{"compound": "tetragonal zirconium vanadium antimonide (Zr₂VSb)", "space_group": "P4/mmm", "system": "on the lattice of Zr2NbSb", "method": "SOGGA", "density of states within about 0.2 eV of the Fermi energy [states/eV per atom]": 0.804, "average vF [10⁵ m/s]": 2.997}